First-principles data

With GGA-PBEsol, we obtain for rhombohedral Cl12Cs4GeSn (R-3m) a D_calc of 3.502 g/cc, a mean nearest-neighbor separation of 2.658 Å, a lattice constant a of 7.279 Å, a length of lattice vector c of 35.60 Å and an average Sn-site bond length (6 nearest neighbors) of 2.451 Å.
With GGA-PBE, we obtain for trigonal MnCoNi intermetallic (P3m1) a D_calc of 8.476 g/cc, a mean nearest-neighbor separation of 2.410 Å, a lattice constant a of 3.994 Å, a length of lattice vector c of 2.447 Å and an average Mn-site bond length (8 nearest neighbors) of 2.426 Å.
With GGA-PBE, we obtain for γ-VH2 (Fm-3m) a D_calc of 4.712 g/cc, a mean nearest-neighbor separation of 1.823 Å, a lattice constant a of 4.211 Å and an average V-site bond length (8 nearest neighbors) of 1.823 Å. When it is measured, the density is 4.51 g/cm³ and a = 4.27 Å (γ, fcc).
Calculations on rhombohedral calcium aluminum zirconium oxide (CaAl2ZrO6) (R32) with GGA-PBE yield a D_calc of 4.603 g/cc, a mean nearest-neighbor separation of 1.953 Å, a lattice constant a of 5.258 Å, a length of lattice vector c of 12.71 Å and an average Ca-site bond length (3 nearest neighbors) of 2.246 Å.
With GGA-PBE, we obtain for ZrN (P-6m2) a D_calc of 7.019 g/cc, a mean nearest-neighbor separation of 2.327 Å, a lattice constant a of 3.138 Å, a length of lattice vector c of 2.920 Å and an average Zr-site bond length (6 nearest neighbors) of 2.327 Å. Experimentally, ZrN (cubic, Fm-3m) has a density of 7.3 g/cm³ (293 K).
With DFT-LDA, we obtain for NiSi2 (Fm-3m) a D_calc of 4.948 g/cc, a mean nearest-neighbor separation of 2.322 Å, a lattice constant a of 5.362 Å and an average Ni-site bond length (8 nearest neighbors) of 2.322 Å. Experiment gives it a density of 4.83 g/cm³ (cubic, 298 K) and a = 5.4 Å (C1).
With GGA-PBEsol, we obtain for AlC2Mo3 MAX phase a D_calc of 7.677 g/cc, a mean nearest-neighbor separation of 2.216 Å, a lattice constant a of 3.031 Å, a length of lattice vector c of 18.43 Å and an average Mo-site bond length (first coordination sphere) of 2.128 Å.
With r²SCAN, we obtain for tetragonal indium aluminum nitride (InAlN2) (I-42d) a D_calc of 5.540 g/cc, a mean nearest-neighbor separation of 1.964 Å, a lattice constant a of 4.709 Å, a length of lattice vector c of 9.183 Å and a minimum nearest-neighbour distance for In of 2.165 Å.